DFT results

A surface Ru atom (bonded to 9 Ru, and to Cl of the adsorbate; level with the adsorbate-free surface's top heavy atom; one of 3 alike) beside adsorbed atomic Cl on pristine Ru(0001) (adsorbate coverage of 0.99 per nm²) was studied in r2SCAN ΔSCF on r2SCAN+rVV10 geometries, where its EB(Ru 3d5/2) (EF = 0, calibrated to one experimental line) equals 279.73 eV, its ΔBE(Ru 3d5/2) vs. the substrate peak equals -0.27 eV, its initial-state part of BE(Ru 3d5/2) − BE(substrate Ru 3d5/2) equals -0.20 eV and its final-state contribution to the Ru 3d5/2 core-level shift relative to the substrate peak equals -0.07 eV.